DFT results

Crystal	Case	Theory	Remark	Result
reaction MoH2Cp2* + O* → MoH2(Cp)* + cyclo[CH(O)CHCHCHCH]* on Mo(110) precovered with 11.4 O per nm²	supercell area of 1.75 nm²	harmonic transition-state theory on rev-vdW-DF2	this method missed its lab check on clean surfaces' barriers; an adsorbate's ring lies on the surface, and has nearly left its metal; the layer rearranges into a lower form than its reference; the layer has a lower arrangement that the search missed; the barrier may be far too high, as the path may not begin at the reactant's lowest pose; the barrier may be too low, as DFT didn't follow the whole path; DFT didn't follow the whole path; may be too fast, as any rise to the separated fragments isn't counted	common logarithm of the rate constant of the forward reaction in s⁻¹ per site, at 200 °C and unit coverages -9.7; common logarithm of the rate constant of the forward reaction in s⁻¹ per site, at 300 °C and unit coverages -5.7; common logarithm of the rate constant of the forward reaction in s⁻¹ per site, at 400 °C and unit coverages -2.9
aqueous species As(C4H2O6)(OH)3²⁻	octahedral, singlet, ligand bound by 2 alcohol O and 1 carboxyl O; ligand, in any protonation state: L-tartrate	ωB97M-V/SMD//B3LYP-D4 with no outer waters	-	HOMO energy level (E_HOMO) -9.187 eV; orbital energy of the possibly diffuse LUMO 0.796 eV; ΔE_solv (continuum model) -790.7 kJ/mol; electric dipole moment with respect to the center of mass 9.28 D